First-principles data

[r2SCAN+rVV10, for the best-conducting or the mean polarisation] SrCuPF (P4/nmm) (remark: above a zero of ε1 at 1.04 eV that is too damped to count): lowest plasmon energy for the electric field along the most conductive direction or averaged over directions = 11.13 eV
[r2SCAN, for the best-conducting or the mean polarisation] BaAl4 (I4/mmm) (remark: above a zero of ε1 at 1.22 eV that is too damped to count): lowest plasmon energy for the electric field along the most conductive direction or averaged over directions = 11.83 eV